Computed values

2×1 reconstruction of the clean Si(001) surface, reaction SiH3Cl(g) → SiH2Cl* + H* (dissociative adsorption) at the two atoms of one dimer (bare Si and bare Si), cell cross-section 2.36 nm² parallel to the surface by r2SCAN+rVV10 → Si-Si distance at the transition state (a bond that the reaction forms) 2.67 Å, H-Si distance at the transition state (a bond that the reaction forms) 1.61 Å, Si-H distance at the transition state (a bond that the reaction breaks) 1.69 Å, lower bound on the transition state's imaginary frequency 68 cm-1